{"compound": "CsCl-type RuV", "system": "Lu incorporated on the vanadium sublattice (Lu_V), 12.5% Lu doping", "method": "DFT-LDA", "remark": "doubtful", "electron spin polarization in an energy window around EF [%]": 12.80, "total magnetization of the cell [Bohr magnetons]": 2.406, "highest spin magnetic moment among all atomic sites [Bohr magnetons]": 0.425}
{"compound": "CoSeBr", "space_group": "Pmmn", "system": "sheet, 2 layers", "method": "TASK", "remark": "doubtful", "electron spin polarization in an energy window around EF [%]": 29.95}
{"compound": "PdPtFe2(110) surface", "space_group": "P4/mmm", "system": "slab thickness = 3.8 Å", "method": "r²SCAN", "electron spin polarization in an energy window around EF [%]": -69.72, "highest spin magnetic moment among all atomic sites [Bohr magnetons]": 3.313}
{"compound": "VZr3Te8", "space_group": "R-3m", "method": "r²SCAN", "remark": "doubtful: the cells may be in different spin or electronic states, so their differences needn't come from the stated change", "electron spin polarization in an energy window around EF [%]": 45.83, "highest spin magnetic moment among all atomic sites [Bohr magnetons]": 1.907}